Calculated properties

Q: What does r2SCAN meta-GGA give for substitutional Bi on the As site in cubic ordered In0.25Al0.75As (P-43m) (atomically ordered alloy)?
A: The nearest-neighbor Bi-Al distance (charge state +1) is 2.70 angstrom and the off-centre displacement of the Bi atom at charge +1 is 0.07 angstrom.